{"compound": "Sn4SiGe3N8", "space_group": "P1", "method": "B3LYP", "calculated smallest direct gap [eV]": 2.898}
{"compound": "Zr5CN4", "space_group": "C2/m", "system": "+1.6% biaxial strain in the (100) plane", "method": "DFT (PBEsol)", "density of states within about 0.2 eV of the Fermi level [states/eV per atom]": 0.302, "energy relative to the unstrained cell [meV/atom]": 9.477, "mean in-plane stress, positive in tension [GPa]": 7.890}
{"compound": "NbHfO4", "space_group": "P-4m2", "system": "+3.6% uniaxial strain along [001], other dimensions held", "method": "DFT (PBEsol)", "mean distance to the nearest neighbour [Å]": 2.036, "shortest distance from O to its first shell of neighbours [Å]": 2.025, "longest distance from O to its first shell of neighbours [Å]": 2.651}
{"compound": "In2Ga2P2SbAs", "space_group": "Cm", "method": "r²SCAN+D3(BJ)", "remark": "doubtful: it includes the strain energy of another functional's geometry", "formation energy [eV/atom]": -0.32}
{"compound": "ordered W0.5Mo0.5Se1.5Te0.5", "space_group": "P3m1", "system": "-2.25% uniaxial strain along [1-100], other dimensions held", "method": "PBE+D3(BJ)", "mean distance to the nearest neighbour [Å]": 2.551, "shortest distance from W to its first shell of neighbours [Å]": 2.522, "longest distance from W to its first shell of neighbours [Å]": 2.711}
{"compound": "HfCe3O8", "space_group": "P4/mmm", "method": "DFT (PBEsol)", "volume [Å³/atom]": 12.4}
{"compound": "CsCl-type RuV", "method": "WC", "density of states within about 0.2 eV of the Fermi level [states/eV per atom]": 1.481, "mean Fermi velocity [10⁵ m/s]": 3.262}
{"compound": "KSbO3 (potassium metaantimonate)", "space_group": "R-3", "method": "DFT-LDA", "mean electron effective mass [m_e]": 0.43}